Calculated properties

orthorhombic SrBiAs in Cmcm was studied in DFT-r2SCAN, where its density of states N(E) averaged over approximately EF ± 0.2 eV equals 0.333 states/eV per atom.